Simulation summary

| Crystal | System | Theory | Remark | Out-of-plane polar cation-anion offset in cation plane 1 [Å] | Out-of-plane polar cation-anion offset in cation plane 2 [Å] | Out-of-plane polar cation-anion offset in cation plane 3 [Å] | Out-of-plane polar cation-anion offset in cation plane 4 [Å] | Out-of-plane polar cation-anion offset in cation plane 5 [Å] | Out-of-plane polar cation-anion offset in cation plane 6 [Å] |
|---|---|---|---|---|---|---|---|---|---|
| a shorted capacitor of wurtzite Al0.67Sc0.33N (0001) between Ti-ended TiN(111) electrodes | 8 cation planes thick, ordered alloy with zigzag chains of the rarer cation, rock-salt TiN strained to fit the film, abrupt single-domain model, with Nb in place of the metal of the electrode's first plane at its top interface, polarized away from the top interface, planes counted from the interface that the polarization points away from | r2SCAN+rVV10 | not checked against measurements; the electrode is strained by up to 5.6% | 0.61 | 0.53 | 0.53 | 0.54 | 0.54 | 0.54 |